First-principles data

| compound | case | theory | remark | energy relative to the wz film [meV per formula unit] |
|---|---|---|---|---|
| layered hexagonal (held flat) GaN with Mg on 8.33% of the cation sites and Si on 8.33% of the cation sites | clamped to the wurtzite phase's (0001) plane at -2% biaxial strain, one quasi-random Ga40Mg4Si4N48 cell | DFT (LDA) | not checked against measurements | 648.0 |
| layered hexagonal phase of AlN containing zinc at 16.7% and titanium at 16.7% of the cation sites, constrained to stay flat | clamped to the wurtzite phase's (0001) plane at 0% biaxial strain, one quasi-random Al32Zn8Ti8N48 cell | DFT (LDA) | not checked against measurements | 296.4 |
| layered hexagonal phase of AlN containing calcium at 16.7% and silicon at 16.7% of the cation sites, constrained to stay flat | clamped to the wurtzite phase's (0001) plane at +2% biaxial strain, one quasi-random Al32Ca8Si8N48 cell | DFT (LDA) | not checked against measurements | 319.8 |
| layered hexagonal phase of GaN containing magnesium at 16.7% and silicon at 16.7% of the cation sites, constrained to stay flat | clamped to the wurtzite phase's (0001) plane at +2% biaxial strain, one quasi-random Ga32Mg8Si8N48 cell | r²SCAN+rVV10 | not checked against measurements | 431.5 |
| layered hexagonal phase of GaN containing magnesium at 16.7% and titanium at 16.7% of the cation sites, constrained to stay flat | clamped to the wurtzite phase's (0001) plane at 0% biaxial strain, one quasi-random Ga32Mg8Ti8N48 cell | DFT-r2SCAN | not checked against measurements | 375.5 |
| h-BN-like ZnO with 8.33% Cd substitution on the cation sublattice, layers constrained to be planar | clamped to the wurtzite phase's (0001) plane at +1% biaxial strain, one quasi-random Zn44Cd4O48 cell | DFT-PBEsol | not checked against measurements | 194.3 |
| layered hexagonal (held flat) AlN with Mg on 16.7% of the cation sites and Hf on 16.7% of the cation sites | clamped to the wurtzite phase's (0001) plane at +2% biaxial strain, one quasi-random Al32Mg8Hf8N48 cell | r²SCAN+rVV10 | not checked against measurements | 134.2 |
| h-BN-like ZnO with 25% Be substitution on the cation sublattice, layers constrained to be planar | clamped to the wurtzite phase's (0001) plane at -2% biaxial strain, one quasi-random Zn36Be12O48 cell | DFT-PBEsol | not checked against measurements | 275.5 |
| layered hexagonal (held flat) GaN with Zn on 16.7% of the cation sites and Hf on 16.7% of the cation sites | clamped to the wurtzite phase's (0001) plane at -2% biaxial strain, one quasi-random Ga32Zn8Hf8N48 cell | r²SCAN+rVV10 | not checked against measurements | 474.7 |
| layered hexagonal phase of AlN containing magnesium at 8.33% and zirconium at 8.33% of the cation sites, constrained to stay flat | clamped to the wurtzite phase's (0001) plane at +1% biaxial strain, one quasi-random Al40Mg4Zr4N48 cell | HSE06 on r²SCAN+rVV10 geometries | not checked against measurements | 251.7 |
| layered hexagonal phase of AlN containing zinc at 16.7% and hafnium at 16.7% of the cation sites, constrained to stay flat | clamped to the wurtzite phase's (0001) plane at -1% biaxial strain, one quasi-random Al32Zn8Hf8N48 cell | DFT-PBEsol | not checked against measurements | 349.3 |
| layered hexagonal phase of AlN containing zinc at 8.33% and hafnium at 8.33% of the cation sites, constrained to stay flat | clamped to the wurtzite phase's (0001) plane at -1% biaxial strain, one quasi-random Al40Zn4Hf4N48 cell | DFT-PBEsol | not checked against measurements | 393.4 |
| h-BN-like GaN with 33.3% Lu substitution on the cation sublattice, layers constrained to be planar | clamped to the wurtzite phase's (0001) plane at +3% biaxial strain, one quasi-random Ga32Lu16N48 cell | r²SCAN+rVV10 | not checked against measurements | 210.8 |